Computed values

DFT-PBEsol gives substitutional Li in C (space group No. 227) (charge +1, 2 unpaired electrons, Li relaxed off the site) (remark: from a small supercell, whose images affect the defect strongly) a Li–C distance for the 3 nearest C atoms among the neighbors of Li and of its initial site of 1.72 Å and an interatomic distance between Li and the 4th nearest of the carbon atoms neighboring it or its starting position of 2.19 Å.